Density: theory against experiment

MoF3 (R-3c). Calculations give 4.307 g/cm³ with DFT (PBEsol), 4.48 g/cm³ with r2SCANh, 3.98 g/cm³ with DFT (PBE), 4.47 g/cm³ with r2SCAN meta-GGA and 4.04 g/cm³ with HSE06 hybrid DFT. In the lab it is 4.64 g/cm³ (hexagonal, 298 K).

(NH4)2Co(SO4)2·6H2O (P21/c). Calculations give 1.99 g/cm³ with r2SCAN+U+rVV10. Measurements give 1.902 g/cm³ (298 K) and 1.9 g/cm³ (monoclinic).

Ba2PBr (R-3m). Calculations give 4.42 g/cm³ with DFT (PBEsol), 4.26 g/cm³ with HSE06 hybrid DFT, 4.35 g/cm³ with r2SCAN+rVV10 and 4.25 g/cm³ with r2SCAN meta-GGA. In the lab it is 4.33 g/cm³ (anti-α-NaFeO2 type).

hocartite (Ag2FeSnS4). Calculations give 4.71 g/cm³ with r2SCAN meta-GGA, 4.904 g/cm³ with DFT (PBEsol), 4.6 g/cm³ with HSE06 hybrid DFT and 4.65 g/cm³ with DFT (PBE). In the lab it is 4.77 g/cm³ (hocartite, tetragonal).

K2SnO3 (Pnma). Calculations give 3.88 g/cm³ with r2SCAN meta-GGA, 3.896 g/cm³ with DFT (PBEsol), 3.84 g/cm³ with HSE06 hybrid DFT and 3.96 g/cm³ with r2SCAN+rVV10. Measurements give 3.83 g/cm³ (X-ray density, X-ray diffraction).

BiMgVO5 (P21/c). Calculations give 5.41 g/cm³ with HSE06 hybrid DFT, 5.44 g/cm³ with r2SCAN meta-GGA, 5.447 g/cm³ with DFT (PBEsol), 5.43 g/cm³ with r2SCAN+U and 5.52 g/cm³ with r2SCAN+rVV10. In the lab it is 5.455 g/cm³ (powder, calculated from X-ray cell, X-ray diffraction).

orthorhombic Ag2SO4 (Fddd). Calculations give 5.456 g/cm³ with DFT (PBEsol), 5.53 g/cm³ with r2SCAN+rVV10, 5.02 g/cm³ with DFT (PBE), 5.21 g/cm³ with HSE06 hybrid DFT and 5.41 g/cm³ with r2SCAN meta-GGA. Measurements give 5.45 g/cm³ (orthorhombic, 302.4 K) and 5.46 g/cm³ (298 K).

cubic Laves phase LaAl2 (Fd-3m). Calculations give 4.8 g/cm³ with r2SCAN+rVV10, 4.892 g/cm³ with DFT (PBEsol), 4.74 g/cm³ with DFT (PBE), 4.76 g/cm³ with r2SCAN meta-GGA and 4.76 g/cm³ with BEEF-vdW. In the lab it is 4.74 g/cm³ (X-ray density).